According to DD-RSH-CAM, O on F's site in CaF2 (space group Fm-3m) has a nearest-neighbor O-Ca distance (charge state 0) of 2.38 Å, an off-center distance of the O dopant, charge state 0 of 0.00 Å, a nearest-neighbor O-Ca distance (charge state -1) of 2.21 Å and an off-center distance of the O dopant, charge state -1 of 0.00 Å.